Ir$_4$Rh$_3$Fe (C2/m) was studied in r²SCAN, where its formation energy equals -0.05 eV per atom.